Crystal, Symmetry, Functional, Mean Bader basin volume (Sr) [Å³], Mean Bader basin volume (Ni) [Å³], Mean Bader basin volume (C) [Å³]
C5 Ni3 Sr4, C2/m, r2SCAN, 19.3, 19.4, 15.4